Simulation summary

According to HSE, Ge5C in P21 (+3% uniaxial strain along [010]) has a V/N of 17.3 Å³ per atom.

According to HSE12s, the Pt-Ga compound Pt5Ga in Cmmm, no. 65 has a V/N of 14.9 Å³ per atom.